Calculated properties

| Crystal | Space group | Theory | Result |
|---|---|---|---|
| Ti<sub>3</sub>VFe<sub>8</sub> | R3m, no. 160 | DFT-r2SCAN | Ti 3d contribution to N(E<sub>F</sub>) in states per eV per Ti atom 1.02; V 3d contribution to N(E<sub>F</sub>) in states per eV per V atom 1.62; Fe 3d contribution to N(E<sub>F</sub>) in states per eV per Fe atom 0.62 |
| Y4AgAl12 | Im-3m | DFT-r2SCAN | Y 4d contribution to N(E<sub>F</sub>) in states per eV per Y atom 0.54; Ag 4d contribution to N(E<sub>F</sub>) in states per eV per Ag atom 0.063; Al 3p contribution to N(E<sub>F</sub>) in states per eV per Al atom 0.20 |
| CaLaPt<sub>10</sub>Sb<sub>2</sub> | R-3, no. 148 | DFT-r2SCAN | Ca 3d contribution to N(E<sub>F</sub>) in states per eV per Ca atom 0.18; La 5d contribution to N(E<sub>F</sub>) in states per eV per La atom 0.18; La 4f contribution to N(E<sub>F</sub>) in states per eV per La atom 0.059; Pt 5d contribution to N(E<sub>F</sub>) in states per eV per Pt atom 0.67; Sb 5s contribution to N(E<sub>F</sub>) in states per eV per Sb atom 0.065; Sb 5p contribution to N(E<sub>F</sub>) in states per eV per Sb atom 0.44 |
| GaTi4N3 | P63/mmc | DFT-r2SCAN | Ga 4s contribution to N(E<sub>F</sub>) in states per eV per Ga atom 0.006; Ga 4p contribution to N(E<sub>F</sub>) in states per eV per Ga atom 0.035; Ti 3d contribution to N(E<sub>F</sub>) in states per eV per Ti atom 0.31; N 2p contribution to N(E<sub>F</sub>) in states per eV per N atom 0.022 |
| LaPdZnSi<sub>2</sub> | I-4m2, no. 119 | DFT-r2SCAN | La 5d contribution to N(E<sub>F</sub>) in states per eV per La atom 0.39; La 4f contribution to N(E<sub>F</sub>) in states per eV per La atom 0.064; Pd 4d contribution to N(E<sub>F</sub>) in states per eV per Pd atom 0.16; Zn 3d contribution to N(E<sub>F</sub>) in states per eV per Zn atom 0.011; Si 3p contribution to N(E<sub>F</sub>) in states per eV per Si atom 0.22 |
| Sr<sub>3</sub>Au<sub>3</sub>Sn<sub>8</sub> | C2/m, no. 12 | DFT-r2SCAN | Sr 4d contribution to N(E<sub>F</sub>) in states per eV per Sr atom 0.26; Au 5d contribution to N(E<sub>F</sub>) in states per eV per Au atom 0.077; Sn 5s contribution to N(E<sub>F</sub>) in states per eV per Sn atom 0.065; Sn 5p contribution to N(E<sub>F</sub>) in states per eV per Sn atom 0.33 |
| Hf<sub>2</sub>Ni<sub>3</sub>Ag | P4mm, no. 99 | DFT-r2SCAN | Hf 5d contribution to N(E<sub>F</sub>) in states per eV per Hf atom 0.40; Ni 3d contribution to N(E<sub>F</sub>) in states per eV per Ni atom 0.28; Ag 4d contribution to N(E<sub>F</sub>) in states per eV per Ag atom 0.022 |
| NbMoFe<sub>4</sub> | F-43m, no. 216 | DFT-r2SCAN | Nb 4d contribution to N(E<sub>F</sub>) in states per eV per Nb atom 0.74; Mo 4d contribution to N(E<sub>F</sub>) in states per eV per Mo atom 0.85; Fe 3d contribution to N(E<sub>F</sub>) in states per eV per Fe atom 0.52 |
| La2NbPt3Ge4 | P-4m2 | DFT-r2SCAN | La 5d contribution to N(E<sub>F</sub>) in states per eV per La atom 0.32; La 4f contribution to N(E<sub>F</sub>) in states per eV per La atom 0.048; Nb 4d contribution to N(E<sub>F</sub>) in states per eV per Nb atom 1.29; Pt 5d contribution to N(E<sub>F</sub>) in states per eV per Pt atom 0.19; Ge 4s contribution to N(E<sub>F</sub>) in states per eV per Ge atom 0.032; Ge 4p contribution to N(E<sub>F</sub>) in states per eV per Ge atom 0.16 |
| C14 Laves phase TaFe<sub>2</sub> | - | DFT-r2SCAN | Ta 5d contribution to N(E<sub>F</sub>) in states per eV per Ta atom 1.16; Fe 3d contribution to N(E<sub>F</sub>) in states per eV per Fe atom 0.56 |
| CuNiTe | F-43m, no. 216 | DFT-r2SCAN | Cu 3d contribution to N(E<sub>F</sub>) in states per eV per Cu atom 0.21; Ni 3d contribution to N(E<sub>F</sub>) in states per eV per Ni atom 0.63; Te 5s contribution to N(E<sub>F</sub>) in states per eV per Te atom 0.037; Te 5p contribution to N(E<sub>F</sub>) in states per eV per Te atom 0.48 |
| Si64F | P-43m | DFT-r2SCAN | Si 3p contribution to N(E<sub>F</sub>) in states per eV per Si atom 0.099; F 2p contribution to N(E<sub>F</sub>) in states per eV per F atom 0.021 |
| YbRuIrSi<sub>2</sub> | I-4m2, no. 119 | DFT-r2SCAN | Yb 5d contribution to N(E<sub>F</sub>) in states per eV per Yb atom 0.34; Yb 4f contribution to N(E<sub>F</sub>) in states per eV per Yb atom 2.51; Ru 4d contribution to N(E<sub>F</sub>) in states per eV per Ru atom 0.46; Ir 5d contribution to N(E<sub>F</sub>) in states per eV per Ir atom 0.24; Si 3p contribution to N(E<sub>F</sub>) in states per eV per Si atom 0.16 |
| BaIr<sub>12</sub>B<sub>6</sub> | R-3m, no. 166 | DFT-r2SCAN | Ba 5d contribution to N(E<sub>F</sub>) in states per eV per Ba atom 0.21; Ir 5d contribution to N(E<sub>F</sub>) in states per eV per Ir atom 0.95; B 2p contribution to N(E<sub>F</sub>) in states per eV per B atom 0.11 |
| MgHf<sub>2</sub> | I4/mmm, no. 139 | DFT-r2SCAN | Hf 5d contribution to N(E<sub>F</sub>) in states per eV per Hf atom 0.46 |
| Ca2TiRh4As3 | P-4m2 | DFT-r2SCAN | Ca 3d contribution to N(E<sub>F</sub>) in states per eV per Ca atom 0.26; Ti 3d contribution to N(E<sub>F</sub>) in states per eV per Ti atom 1.13; Rh 4d contribution to N(E<sub>F</sub>) in states per eV per Rh atom 0.38; As 4s contribution to N(E<sub>F</sub>) in states per eV per As atom 0.027; As 4p contribution to N(E<sub>F</sub>) in states per eV per As atom 0.32 |
| Sr<sub>3</sub>Rh<sub>2</sub>O<sub>7</sub> | Ccce, no. 68 | DFT-r2SCAN | Sr 4d contribution to N(E<sub>F</sub>) in states per eV per Sr atom 0.047; Rh 4d contribution to N(E<sub>F</sub>) in states per eV per Rh atom 1.20; O 2p contribution to N(E<sub>F</sub>) in states per eV per O atom 0.26 |
| Ag<sub>3</sub>Sn<sub>2</sub>GeTe<sub>6</sub> | C2/m, no. 12 | r2SCAN+rVV10 | Ag 4d contribution to N(E<sub>F</sub>) in states per eV per Ag atom 0.066; Sn 5s contribution to N(E<sub>F</sub>) in states per eV per Sn atom 0.16; Sn 5p contribution to N(E<sub>F</sub>) in states per eV per Sn atom 0.074; Ge 4s contribution to N(E<sub>F</sub>) in states per eV per Ge atom 0.16; Ge 4p contribution to N(E<sub>F</sub>) in states per eV per Ge atom 0.088; Te 5s contribution to N(E<sub>F</sub>) in states per eV per Te atom 0.010 |
| ScHf<sub>3</sub>N<sub>4</sub> | Pm-3m, no. 221 | DFT-r2SCAN | Sc 3d contribution to N(E<sub>F</sub>) in states per eV per Sc atom 0.39; Hf 5d contribution to N(E<sub>F</sub>) in states per eV per Hf atom 0.42; N 2p contribution to N(E<sub>F</sub>) in states per eV per N atom 0.084 |
| Y2ZrFe9 | R-3m | DFT-r2SCAN | Y 4d contribution to N(E<sub>F</sub>) in states per eV per Y atom 0.33; Zr 4d contribution to N(E<sub>F</sub>) in states per eV per Zr atom 0.52; Fe 3d contribution to N(E<sub>F</sub>) in states per eV per Fe atom 0.53 |
| Y7BCl12 | R-3 | r2SCAN+rVV10 | Y 4d contribution to N(E<sub>F</sub>) in states per eV per Y atom 0.67; B 2p contribution to N(E<sub>F</sub>) in states per eV per B atom 0.030; Cl 3p contribution to N(E<sub>F</sub>) in states per eV per Cl atom 0.031 |
| ZrVAl | Amm2, no. 38 | DFT-r2SCAN | Zr 4d contribution to N(E<sub>F</sub>) in states per eV per Zr atom 0.88; V 3d contribution to N(E<sub>F</sub>) in states per eV per V atom 0.83; Al 3p contribution to N(E<sub>F</sub>) in states per eV per Al atom 0.22 |
| Ti<sub>6</sub>IrHg | Pm-3, no. 200 | DFT-r2SCAN | Ti 3d contribution to N(E<sub>F</sub>) in states per eV per Ti atom 0.84; Ir 5d contribution to N(E<sub>F</sub>) in states per eV per Ir atom 0.25; Hg 5d contribution to N(E<sub>F</sub>) in states per eV per Hg atom 0.042 |
| NbRhPt<sub>4</sub> | Cmmm, no. 65 | DFT-r2SCAN | Nb 4d contribution to N(E<sub>F</sub>) in states per eV per Nb atom 0.52; Rh 4d contribution to N(E<sub>F</sub>) in states per eV per Rh atom 1.25; Pt 5d contribution to N(E<sub>F</sub>) in states per eV per Pt atom 0.69 |